Calculated properties

| crystal | space group | method | result | expt. |
|---|---|---|---|---|
| LuB3O6 | P63, no. 173 | DFT-PBE | crystal density 5.55 g/cm^3; E_coh 6.63 eV/atom | - |
| K2NaSe2Br | P63/mmc | r2SCAN+rVV10 | crystal density 2.96 g/cm^3; ΔE vs. competing phases 29 meV/atom; E_coh 2.99 eV/atom | - |
| CaLaV2O6 (calcium lanthanum vanadium oxide) | P-1, no. 2 | r2SCAN+U | crystal density 5.45 g/cm^3 | - |
| Na3ScCl6 (sodium scandium chloride) | P42/mmc, no. 131 | r2SCAN+rVV10 | crystal density 2.31 g/cm^3; ΔE vs. competing phases 51 meV/atom; E_coh 3.80 eV/atom | - |
| SrLa3Fe4O12 (strontium lanthanum iron oxide) | Pm, no. 6 | r2SCAN+U | crystal density 6.36 g/cm^3; ΔE vs. competing phases 11 meV/atom; total DOS at the Fermi energy 0.12 per eV per atom | - |
| magnetite (Fe3O4) | Fd-3m | DFT-PBE | crystal density 5.21 g/cm^3; ΔE vs. competing phases -42 meV/atom; E_coh 5.15 eV/atom; total DOS at the Fermi energy 0.46 per eV per atom | density 5.2 g/cm³ (magnetite, synthetic), cohesive energy 3364 kJ/mol (298.15 K, atomisation enthalpy at 298 K) |
| AcFe5As3 | P21/m | DFT-r2SCAN | crystal density 7.83 g/cm^3; ΔE vs. competing phases 119 meV/atom; E_coh 4.26 eV/atom; total DOS at the Fermi energy 0.51 per eV per atom | - |
| Ca3La2Bi4 | P-3m1 | DFT-r2SCAN | crystal density 5.83 g/cm^3; ΔE vs. competing phases 158 meV/atom; E_coh 3.60 eV/atom | - |
| Mg5SiSb2 | I-4m2, no. 119 | r2SCAN+rVV10 | crystal density 3.14 g/cm^3; ΔE vs. competing phases 18 meV/atom; E_coh 2.80 eV/atom | - |
| thenardite (sodium sulphate) | Fddd, no. 70 | DFT-PBE | crystal density 2.55 g/cm^3; ΔE vs. competing phases -129 meV/atom; E_coh 4.33 eV/atom | density 2680 kg/m³ (orthorhombic, 298 K), cohesive energy 2877.2 kJ/mol (enthalpy of atomisation at 298.15 K) |
| DyAgS2 (dysprosium silver sulfide) | R-3m, no. 166 | vdW-DF3-opt2 | crystal density 6.65 g/cm^3; ΔE vs. competing phases 55 meV/atom | - |
| CsYZnTe3 | Cmcm | r2SCAN+rVV10 | crystal density 5.21 g/cm^3; ΔE vs. competing phases -20 meV/atom; E_coh 3.70 eV/atom | density 5.229 g/cm³ (orthorhombic, 153 K, calculated from X-ray cell) |
| TiCu2 | I4/mmm | DFT-PBEsol | crystal density 7.49 g/cm^3; total DOS at the Fermi energy 0.57 per eV per atom | - |
| Li5PtO6 (lithium platinum oxide) | C2/m, no. 12 | DFT-r2SCAN | crystal density 5.25 g/cm^3; E_coh 4.03 eV/atom | - |
| Rh2ZrAl intermetallic | Fm-3m, no. 225 | DFT-r2SCAN | crystal density 8.61 g/cm^3; ΔE vs. competing phases 21 meV/atom; total DOS at the Fermi energy 0.86 per eV per atom | - |
| 1T-PtSe2 | P-3m1 | DFT-PBEsol | crystal density 9.83 g/cm^3; total DOS at the Fermi energy 0.27 per eV per atom | density 9.53 g/cm³ |